Compound	Case	Functional	Remark	Vertical (+1 → 0) level relative to the valence band maximum of 4H-SiC [eV]	Structural relaxation energy after vertical charging, q = +1 to q = 0 [eV]	Total mass-weighted displacement, +1/0 [amu^½ Å]
C interstitial near the nitrided SiO2–4H-SiC(11-20) interface	5.3 Å deep in a-SiO2 from interface 2, coordination 1 O + 1 Si (q = +2), 1 O + 2 Si (q = -1)	HSE	one site in one model; one charge is only metastable; includes a wider rearrangement of the stack; this method missed its lab check	1.10	1.22	2.0